[HSE] wurtzite InSb: theoretical least direct gap = 0.37 eV, theoretical band gap with spin-orbit coupling = 0.11 eV; vs experiment: InSb (F-43m): band gap 0.17 eV (298 K, direct); InSb (sphalerite, F-43m): band gap 0.17 eV (300 K, direct)
[r²SCAN] orthorhombic F₂O₄Zn₅ (#58), (521)-oriented surface: surface energy = 1.03 J/m2
[r²SCAN] hexagonal Ni₂Si (#189): root-mean-square Fermi velocity = 4.69 10⁵ m/s, plasma frequency along a = 3.57 eV, plasma frequency along b = 3.57 eV, plasma frequency along c = 4.80 eV
[HSE] tetragonal Ge₇P₆Zn₃ (#111): theoretical band gap = 0.79 eV